compound	system	method	remark	log10(r_net / s⁻¹) per site at 150 °C, competing reactions neglected	log10(r_net / s⁻¹) per site at 250 °C, competing reactions neglected	log10(r_net / s⁻¹) per site at 350 °C, competing reactions neglected
amorphous SiO2 with 4.1 OH per nm²	reaction O-[C3H9Si]* + HfCp2Me2 → O-Hf(C5H5)2Me* + [C3H9Si]Me (HfCp2Me2 = bis(cyclopentadienyl)dimethylhafnium) at a full inhibitor layer of (dimethylamino)trimethylsilane (bound by SiMe3(NMe2) + H* → SiC3H9* + C2H7N; 2.8 per nm²), less one molecule per cell,, 1.45 nm² cell, gas at 10 Pa	transition-state theory on optB88-vdW//r2SCAN+rVV10	not checked against measurements; an unconfirmed saddle; one patch of a glass that a learned potential made; the separated products may be too high; the slab has a lower form; with estimated vibrations	-16.0	-13.4	-11.6